{"compound": "zero-bias junction of FE Hf0.5Zr0.5O2(001) (Pca2_1) with Ti-terminated TiN(111) on both sides", "system": "8 cation planes thick, ordered alloy, rock-salt TiN strained to fit the film, abrupt single-domain model, polarization counted from cubic fluorite, polarized from bottom to top, with one added H atom in the bottom electrode, one per 79 Å², neutral cell", "method": "LDA on r2SCAN+rVV10 geometries", "remark": "not checked against measurements; the film became distorted at an interface", "formation energy of the added H (relative to H2 at 0 K, uncorrected) [eV]": 1.69}